With rev-vdW-DF2//r²SCAN+rVV10, we obtain for the reaction O-[C5H13O2Si]* + MoF6 → O-MoF5* + [C5H13O2Si]F at a full inhibitor layer of trimethoxy(propyl)silane (bound by Si(nPr)(OMe)3 + H* → SiC5H13O2* + CH4O; 2.8 per nm²), less one molecule per cell, on amorphous SiO₂ surface bearing 4.1 OH groups per nm² (1.45 nm² supercell) (remark: not checked against measurements; from a constrained structure, not a true saddle; one patch of a glass that a learned potential made; the slab has a lower form) a transition-state energy (relative to the separated reactants) of 1.48 eV and an activation barrier (from the adsorbed state) of 1.92 eV.